Calculated properties

compound, symmetry, system, functional, remark, result, lab value
Sc4YN5, #139, -, PBE, -, volume 12.3 Å^3/atom, -
LuInGa2O6, #8, -, MACE-MPA-0 (machine-learned potential), -, volume 12.4 Å^3/atom, -
SnWO5, #5, -, PBEsol, -, volume 11.9 Å^3/atom, -
Hf2W, #69, -, PBEsol, -, mass per unit volume 15.71 g/cc; mean nearest-neighbour distance 2.760 Å; lattice parameter along the a axis 3.316 Å; lattice parameter b 4.854 Å; lattice parameter c 14.21 Å; average distance from the Hf site to its 14 nearest neighbors 3.145 Å, -
GeP, -, sheet, PET-OMAD-S (machine-learned potential), without LO-TO splitting, maximum zone-center phonon frequency (no LO-TO splitting) 368 cm^-1, -
Sr2FeTaO6, #123, -, r2SCAN, -, magnetic moment per atom 0.47 μ_B/atom, -
Fe2Co2PtNi7, #25, ε_biax = +1.5% in the (001) plane, PBE, -, maximum distance from Co to its first-shell neighbors 2.592 Å; εzz (z normal to the (001) plane) -1.826 %, -
Pt3PdGe2Si2, #6, ε_biax = +2% in the (001) plane, PBEsol, -, lattice parameter along the a axis 5.813 Å; lattice parameter b 3.667 Å; lattice parameter c 5.896 Å; mass per unit volume 11.80 g/cc; mean nearest-neighbour distance 2.462 Å; shortest Ge–X distance (X in the first shell) 2.495 Å, -
ordered Nb0.5Ta0.5N, #187, "P-6m2 configuration, 25% heteroatomic pairs", LAK, -, density of states N(E) averaged over approximately EF ± 0.4 eV 0.058 states/eV per atom, -
KLiNbCl6, #216, -, PBEsol, -, mass per unit volume 2.611 g/cc; mean nearest-neighbour distance 2.615 Å; lattice parameter along the a axis 9.635 Å; average distance from the Nb site to its 6 nearest neighbors 2.389 Å, -
ordered Sn0.25Ge0.625Si0.125, #156, -, PBEsol+D3, -, volume 25.1 Å^3/atom, -
rock-salt ScN, Fm-3m, +1.5% biaxial strain in the (001) plane, PBEsol, -, mass per unit volume 4.280 g/cc; mean nearest-neighbour distance 2.220 Å; shortest N–X distance (X in the first shell) 2.220 Å; maximum distance from N to its first-shell neighbors 2.270 Å; εzz (z normal to the (001) plane) -0.724 %, "unstrained ScN (cubic, Fm-3m): density = 4.21 g/cm³ (theoretical (fully dense) density)"
ZrTaCN, #160, ε_biax = +1.5% in the (0001) plane, PBE, -, density of states N(E) averaged over approximately EF ± 0.2 eV 0.318 states/eV per atom; Fermi-surface average of vF 7.250 10⁵ m/s; strain-induced change in total energy 8.119 meV/atom; direction-averaged in-plane stress σip (positive for tension) 7.456 GPa, -
Pt4CoAl3, #156, -, PET-OMat-S (machine-learned potential), -, enthalpy of formation -0.55 eV/atom, -
BaSrZr2S6, P-6m2, at 0.5 GPa, PBEsol, -, volume change -1.017 %, -
marcasite-type OsAs2, -, -, r2SCAN, -, Hill shear modulus 134.1 GPa; aggregate Young's modulus Y (VRH) 322.4 GPa; ν_VRH 0.203; vL (polycrystal) 5.707 km/s; polycrystalline transverse sound velocity 3.485 km/s, -